Computed values

Ti6Ga2C3Bi2 (P-3m1) / r²SCAN+rVV10 / net magnetization 0.00 μ_B/atom
lead monoxide (Ibam) / r²SCAN+rVV10 / net magnetization 0.00 μ_B/atom
NaCa3C16Cl3 (P3m1) / r²SCAN+rVV10 / net magnetization 0.00 μ_B/atom
Ni₁₁Fe₂O₁₄ (P1̄) / r²SCAN+U / net magnetization 0.30 μ_B/atom
TmPt (P63/mmc) / DFT (r2SCAN) (remark: 4f moments left out) / net magnetization 0.00 μ_B/atom
KBa₃₁Ti₇PN₃₂ (P1) / r²SCANh / net magnetization 0.00 μ_B/atom
Nb₂S₃ (P3̄1m) / DFT-PBEsol / net magnetization 0.00 μ_B/atom
Sr2ScGaO5 (Ima2) / HSEsol / net magnetization 0.00 μ_B/atom